When O on the F site ($\mathrm{O_{F}}$) in CsScHgF$_{6}$ (P312) (16.7% O doping) is calculated with mTASK, the net spin moment of the cell is 1 μB and the largest spin moment on one atom is 0.847 μB.

When Ni on the Si site ($\mathrm{Ni_{Si}}$) in chalcopyrite magnesium silicon phosphide (1/16 substitution) is calculated with PBEsol+SOC, the net spin moment of the cell is 1.996 μB, the largest spin moment on one atom is 0.669 μB and the largest orbital moment on one atom, in size is 0.029 μB.

We ran optPBE-vdW on Ga substituting for Nb in KNbO3 (Amm2) (1 in 6) and found that its net spin moment of the cell is 1.948 μB and its largest spin moment on one atom is 0.166 μB.

When a neutral vacant Pt site ($\mathrm{Va_{Pt}}$) in VPt$_{2}$S$_{4}$Te$_{2}$ (P-1) (cell size N$_{atoms}$ = 36) is calculated with HISS, the net spin moment of the cell is 1.263 μB and the largest spin moment on one atom is 1.768 μB.

When Mn on the Ge site ($\mathrm{Mn_{Ge}}$) in GeS$_{2}$ (germanium disulfide) (I-42d) (1/10 substitution) is calculated with r2SCAN, the net spin moment of the cell is 3 μB and the largest spin moment on one atom is 3.183 μB.

We ran AK13 on a neutral Mg-on-Mo antisite defect ($\mathrm{Mg_{Mo}}$) in MgMoF$_{5}$ (C2/c) (cell size N$_{atoms}$ = 28) (remark: not the ground state) and found that its net spin moment of the cell is 8 μB and its largest spin moment on one atom is 2.732 μB.

We ran r2SCAN on As on the Se site ($\mathrm{As_{Se}}$) in AgCd$_{2}$GaSe$_{4}$ (I-42m) (1/16 substitution) and found that its net spin moment of the cell is 1 μB and its largest spin moment on one atom is 0.268 μB.

When F substituting for O (4-fold site) in KVS2O8 (R-3) (1 in 32) is calculated with r²SCAN+rVV10, the net spin moment of the cell is 9 μB and the largest spin moment on one atom is 1.909 μB.